{"compound": "BH2I adsorbed on the Mo(321) surface", "method": "detailed balance with unit sticking on optB88-vdW//rev-vdW-DF2", "remark": "the same calculation in rev-vdW-DF2 missed its lab check on binding energies", "log10 of the desorption rate constant in s⁻¹ (200 °C)": -16.6, "log10 of the desorption rate constant in s⁻¹ (300 °C)": -10.8, "log10 of the desorption rate constant in s⁻¹ (400 °C)": -6.8}